| formula | system | functional | remark | result |
|---|---|---|---|---|
| SrTiO₃ with an amorphous structure | reaction Sr-O + NH3 → Sr-NH2 + H-O of one molecule with one Sr-O bond, one site picked for a low TS, d(Sr–O) = 2.54 Å, CN(attacked Sr) = 6 O, CN(leaving O) = 1 Ti + 3 Sr, angles to the bond at O = 98°, 109°, 133° | PBE0-D3(BJ) on r2SCAN+rVV10 geometries | a learned potential made the glass | calculated HOMO–LUMO gap at Γ of the initial molecule-free cell 5.65 eV; calculated supercell band gap at Γ with the unreacted molecule nearby 5.52 eV |
| WO₃ with an amorphous structure | reaction W-O + H2S → W-SH + H-O of one molecule with one W-O bond, site selected as typical, W–O distance 1.81 Å, first shell of 4 O for the attacked W and 2 W for the leaving O, W–O–W = 124° | PBE0-D3(BJ) on r2SCAN+rVV10 geometries | a learned potential made the glass; its cells are open ones, with large voids; the attacked bond doesn't fully break | calculated Γ-point band gap of the cell at the transition state 3.45 eV; calculated Γ-point band gap of the product supercell 3.06 eV |
| Zn₂SiO₄ with an amorphous structure | reaction Si-O + HCl → Si-Cl + H-O of one molecule with one Si-O bond, reaction at Si in 4-fold O coordination, cleaving a representative 1.61 Å bond to O that is linked to 1 Si and 2 Zn at 108° and 143° to the cleaved bond | r2SCAN+rVV10 | a learned potential made the glass | calculated HOMO–LUMO gap at Γ of the initial molecule-free cell 2.74 eV |
| amorphous La2Si2O7 | reaction Si-O + HF → Si-F + H-O of one molecule with one Si-O bond, at one 1.61 Å bond picked as typical, with the attacked Si bonded to 4 O, and the leaving O to 1 Si and 3 La at angles of 94°, 96° and 145° to the bond | PBE0-D3(BJ) on r2SCAN+rVV10 geometries | a learned potential made the glass; the attacked bond doesn't fully break | calculated Γ-point band gap of the cell at the transition state 7.04 eV; calculated Γ-point band gap of the product supercell 7.04 eV |
| La₂Hf₂O₇ with an amorphous structure | reaction La-O + HF → La-F + H-O of one molecule with one La-O bond, at one 2.43 Å bond chosen for a low-lying TS, where the attacked La has 5 O neighbors and the leaving O has 1 Hf and 2 La, at 118° and 129° to the bond | PBE0-D3(BJ) on r2SCAN+rVV10 geometries | a learned potential made the glass; the molecule falls apart with no barrier; the attacked bond doesn't fully break | calculated Γ-point band gap of the product supercell 6.24 eV |
| ZnSnO₃ with an amorphous structure | reaction Sn-O + NH3 → Sn-NH2 + H-O of one molecule with one Sn-O bond, reaction at Sn in 6-fold O coordination, cleaving a representative 2.04 Å bond to O that is linked to 2 Sn and 1 Zn at 127° and 128° to the cleaved bond | PBE0-D3(BJ) on r2SCAN+rVV10 geometries | a learned potential made the glass | calculated HOMO–LUMO gap at Γ of the initial molecule-free cell 3.13 eV; calculated supercell band gap at Γ with the unreacted molecule nearby 3.31 eV; calculated Γ-point band gap of the product supercell 3.30 eV |
| a-SiOC (9 at.% C, H-free, Si₄₂C₁₀O₆₄ supercell) | reaction Si-C + HBr → Si-Br + H-C of one molecule with one Si-C bond, at a 1.89 Å scissile bond chosen as representative, where the attacked silicon has 3 O and 1 C ligands and the leaving carbon binds 4 Si, its other bonds at 107°, 114° and 117° to this one | r2SCAN+rVV10 | the glass is a bond-switching model; the molecule splits at another bond first | calculated Γ-point band gap of the product supercell 4.64 eV |
| LaAlO₃ with an amorphous structure | reaction Al-O + CH3OH → Al-OCH3 + H-O of one molecule with one Al-O bond, one representative 1.75 Å bond forming angles of 85°, 121° and 126° at O, with 4 O ligands on the attacked Al and 2 Al and 2 La on the leaving O | PBE0-D3(BJ) on r2SCAN+rVV10 geometries | a learned potential made the glass; the attacked bond doesn't fully break; a higher saddle may lie on the way | calculated Γ-point band gap of the cell at the transition state 5.90 eV |